Crystal  Space group  Method  Formation energy from the elements [eV/atom]
orthorhombic ScHfAlSi2  Imm2  r2SCAN  -0.73
triclinic Li4Fe3Ti3Nb2O16  P1  r2SCAN  -2.59